According to optB88-vdW, trigonal ordered MnS₀.₅Te₀.₅ in P3m1, trigonal (remark: doubtful) has a DOS within ~0.2 eV of EF of 0.122 states/eV per atom. According to GGA-PBE, Sr2TiRuO6 in P4/mmm (+3% uniaxial strain along [100]) has a DOS within ~0.2 eV of EF of 0.369 states/eV per atom, an energy relative to the unstrained structure of 7.355 meV/atom and a tension-positive uniaxial stress of 6.639 GPa.